PBEsol on HSE06 geometries run on monoclinic zirconium(IV) oxide (P2₁/c), complex formed by carbon replacing oxygen and magnesium replacing zirconium (C_O–Mg_Zr), charge +1, spin 1/2, on the O site with 3 Zr at a mean 2.09 Å, about C1 symmetry, nucleus: Zr with 6 O at 2.02 to 2.33 Å and 1 C at 2.36 Å, 2.36 Å from the atom with the most spin (remark: this charge is never the stable one; the isotropic part is numerically unsure by about 3 MHz; the isotropic part lacks core polarization) finished: isotropic ⁹¹Zr hyperfine coupling a = -1.47 MHz